{"compound": "LaHg₂", "space_group": "P6/mmm, #191", "method": "DFT (PBE)", "resistivity times mean free path, ρλ (along c) [10⁻¹⁶ Ω m²]": 7.719}
{"compound": "Cu₂AlSe₂", "space_group": "I4/mmm, #139", "method": "DFT (PBEsol)", "resistivity times mean free path, ρλ (along c) [10⁻¹⁶ Ω m²]": 15.60}
{"compound": "Ni₂AlSe₂", "space_group": "I4/mmm, #139", "method": "DFT (PBE)", "resistivity times mean free path, ρλ (along c) [10⁻¹⁶ Ω m²]": 11.20}
{"compound": "delta-Al₃Ni₂", "method": "DFT (PBEsol)", "resistivity times mean free path, ρλ (along c) [10⁻¹⁶ Ω m²]": 18.31}